Simulation summary

compound, symmetry, functional, real permittivity ε′ at 633 nm, ε″(633 nm)
YIrGa3, "P2_1/m, no. 11", r2SCAN meta-GGA, -0.03, 17
YPd6Ge, P4/mmm, r2SCAN meta-GGA, 4.8, 29
La2Pd3InAl4, "P-4m2, no. 115", r2SCAN meta-GGA, -2.5, 15
Sr3Rh8B6, "Fmmm, no. 69", r2SCAN meta-GGA, 2.2, 17
Sc2RuCu, "P4/mmm, no. 123", r2SCAN meta-GGA, -0.29, 16
Ba3Ir2Zn7, "I4/mmm, no. 139", r2SCAN meta-GGA, 4.6, 6.8
Pd3VTe4, P-43m, r2SCAN+rVV10, 0.86, 8.1
Nb2CrMn, "P4/mmm, no. 123", r2SCAN meta-GGA, 12, 36
MgZr3Ir4, "R-3m, no. 166", r2SCAN meta-GGA, 1.1, 14
Ni4Al3Si, "R3, no. 146", r2SCAN meta-GGA, 9.3, 16
Ca2PdSn3, Cm, r2SCAN meta-GGA, 1.3, 23
CaIrGa4, Cmcm, r2SCAN meta-GGA, -9.0, 20
HfNiPdPt, "Pmmm, no. 47", r2SCAN meta-GGA, 19, 42
Ta6PtGa, "Pm-3, no. 200", r2SCAN meta-GGA, -2.6, 33
YMg4Cu, "Pmma, no. 51", r2SCAN meta-GGA, -17, 20
Fe5CoPt2, "I4/mmm, no. 139", r2SCAN meta-GGA, -5.2, 20
Sr2Pt7ZnP3, "I-4m2, no. 119", r2SCAN meta-GGA, -1.9, 17
Nb3Pd, "Cmmm, no. 65", r2SCAN meta-GGA, -13, 29
Cu8ZnGe2, "Immm, no. 71", r2SCAN meta-GGA, -14, 7.9
ScMgPt2Al2, P-3m1, r2SCAN meta-GGA, -5.4, 14
Ca2Pt4Zn3In, "P-4m2, no. 115", r2SCAN meta-GGA, -11, 17
YCoRh2C, "P4/mmm, no. 123", r2SCAN meta-GGA, 6.0, 21
TaPd6Cu5, "Cmmm, no. 65", r2SCAN meta-GGA, -3.2, 29
RhIrTe4, "P2/m, no. 10", r2SCAN+rVV10, 2.9, 18